Computed values

[GLLB-SC] Cd2Si2Sb3As (space group C2, #5): average electron effective mass = 0.05 mₑ
[DFT (r2SCAN)] Pt2AgS4 (space group I41/amd), Te substituting for S, 1 in 16: ΔE_sub = 0.29 eV
[DFT (PBEsol)] Y3PdZn2 (space group P4/mmm), (110) surface, 7.5 Å film: E_vac − EF = 3.45 eV
[AM05] intermetallic Mg3RuZn8 (space group P3m1, #156), neutral Zn-site vacancy (V_Zn) (site 1 of 4), simulation box of 36 atoms: electronic density of states near the Fermi level (within about 0.4 eV) = 0.286 states/eV per atom
[GAM] CdHgSe2 (cadmium mercury selenide) (space group I-42d, #122), As substitutional on Se (As_Se), 1 out of 16: ΔE_sub = 1.58 eV
[DFT (r2SCAN)] NbAu2Ag (space group R3m): unit-cell edge length a = 2.931 Å, lattice parameter c = 28.34 Å, calculated density = 14.05 g cm⁻³, average nearest-neighbor distance = 2.888 Å, separation of the closest pair of atoms = 2.873 Å
[hybrid DFT (HSE06)] CaNi4Si6 (calcium nickel silicide) (space group I-42m, #121), Sn substitutional on Si (Sn_Si) (8-fold site), 1 out of 18: ΔE_sub = 0.63 eV
[hybrid DFT (HSE06)] VWAsP (010) surface (space group Pmn21, #31), d_slab = 11.4 Å (remark: doubtful: it includes the strain energy of another functional's geometry): surface formation energy = 2.20 J m⁻²
[DFT (PBEsol)] BaSrSi (space group Pnma), neutral Sr vacancy, 24-atom cell (remark: doubtful: the moment doesn't fit the electron count, so bands are partly filled on this k-mesh): theoretical electronic gap between occupied and empty levels = 0.000 eV
[DFT (PBEsol)] LaAl3Si (space group I4mm), neutral Al-on-Si antisite, 25-atom cell: electronic density of states near the Fermi level (within about 0.4 eV) = 0.457 states/eV per atom
[DFT (r2SCAN)] BaGaSnH (barium gallium tin hydride) (space group P3m1, #156), (11-20) face, d_slab = 6.8 Å: film thickness (nucleus to nucleus) = 6.629 Å, separation of the closest pair of atoms = 1.629 Å
[SOGGA11] Ge3Si4 (space group R-3m), neutral Si vacancy (site 4 of 4), 42-atom cell, Si-rich (remark: doubtful: it includes the strain energy of another functional's geometry): formation enthalpy = 2.24 eV
[DFT (r2SCAN)] FeF3 (space group I41/amd), Mn substituting for Fe, 1 in 8: total magnetic moment per cell = 1 Bohr magnetons, largest on-site spin moment = 4.155 Bohr magnetons
[HISS] HfZr5C5 (hafnium zirconium carbide) (space group P-1, #2), neutral Zr-site vacancy (V_Zr) (site 3 of 3), simulation box of 33 atoms: electronic density of states near the Fermi level (within about 0.4 eV) = 0.167 states/eV per atom
[MS-PBEl] intermetallic Hf2FeIr (space group P4/mmm, #123), neutral Fe-on-Ir antisite defect (Fe_Ir), 32-atom cell, μi = μi(pure element) (remark: doubtful: it includes the strain energy of another functional's geometry): formation enthalpy = 1.27 eV
[hybrid DFT (HSE06)] intermetallic Zr3Ru4Ga (space group C2/m, #12): electronic density of states near the Fermi level (within about 0.4 eV) = 0.327 states/eV per atom
[rSCAN] NbW3S3Se5 (space group P3m1, #156): electronic density of states near the Fermi level (within about 0.4 eV) = 0.244 states/eV per atom
[DFT (r2SCAN)] Hf3O (hafnium oxide) (space group P6322, #182), (11-20) face, d_slab = 5.5 Å: average nearest-neighbor distance = 2.238 Å, film thickness (nucleus to nucleus) = 4.313 Å, separation of the closest pair of atoms = 2.068 Å
[hybrid DFT (HSE06)] infinite-layer SrCuO2 (space group P4/mmm), Gd substituting for Sr, 1 in 8 (remark: doubtful): ΔE_sub = -3.92 eV
[DFT (PBEsol)] HgP2 (mercury phosphide) (space group P43212, #96): wavenumber of the lowest-lying optical phonon at the Brillouin zone centre (negative if imaginary) = 31.35 cm^-1
[DFT (PBEsol)] Fe5Co2Ni5 (space group C2/m): enthalpy of formation = -0.01 eV atom⁻¹
[DFT (PBEsol)] Cd3PCl3 (space group Pm, #6), As substitutional on P (As_P), 1 out of 4: ΔE_sub = 0.09 eV
[PBEsol+U] Cs2InCrI3Cl3 (space group Fmm2): net magnetization = 0.30 μ_B/atom
[hybrid DFT (HSE06)] TiMo3STe7 (space group Pm), neutral Te vacancy (site 7 of 7), 24-atom cell, from the pure elements (remark: doubtful: it includes the strain energy of another functional's geometry): formation enthalpy = 3.08 eV